Simulation summary

Within r²SCAN molecular dynamics, a PKA on the Si sublattice of silicon (space group No. 227) (bonded to 4 Si, 144-atom cell at 0 K, kicked along [0.03 -1 0.37], 43° from pointing at a bonded neighbour, on a line that passes 1.2 Å from the Si atom 4.3 Å ahead) is found to have a greatest distance of the primary recoil atom from its original site for an initial kinetic energy of 6.91 eV of 1.61 Å, a greatest distance of the primary recoil atom from its original site for an initial kinetic energy of 8.29 eV of 2.02 Å, a greatest distance of the primary recoil atom from its original site for an initial kinetic energy of 9.95 eV of 2.38 Å, a greatest distance of the primary recoil atom from its original site for an initial kinetic energy of 11.9 eV of 2.61 Å, a greatest distance of the primary recoil atom from its original site for an initial kinetic energy of 14.3 eV of 2.79 Å and a greatest distance of the primary recoil atom from its original site for an initial kinetic energy of 15.7 eV of 4.65 Å.
Within r²SCAN ΔSCF, Si on Hf's site next to a vacancy of O in monoclinic HfO2 (space group P21/c) (charge 0, on the O site with 3 Hf at 2.04 to 2.14 Å, atom: Si with 3 O at 1.70 to 1.82 Å, part of the defect) (remark: such values missed their lab check; the frozen core may make Si's shifts 10 to 20% too large) is found to have a ΔEB(Si 2p) relative to Si_Hf (q = 0) of -1.86 eV, an initial-state contribution to the Si 2p core-level shift relative to substitutional Si on the Hf site in charge state 0 of -1.21 eV and a final-state contribution to the Si 2p core-level shift relative to Si on the Hf site in charge state 0 of -0.65 eV.
Within r²SCAN+rVV10, MoO2Cl2 on hydroxylated w-ZnO(0001) with 5.6 bridge-bonded OH per nm² (coverage 0.92 per nm², intact) (remark: partly dissociated, with a bond stretched by over 18%; the slab has an unscreened polarization field; a bond of the surface opens) is found to have a net Bader charge of the adsorbate of -0.45 e and a ΔE_vac on adsorption of 1.92 eV.
Within r²SCAN+rVV10//rev-vdW-DF2, the reaction cyclo[C(CH)CCHCHCH]* → cyclo[CCCHCHCH]* + CH* on Al/Sc-terminated Al3Sc(111) (remark: the same calculation in rev-vdW-DF2 missed its lab check) is found to have a forward barrier Ea,fwd, referenced to the adsorbed reactant of 1.21 eV.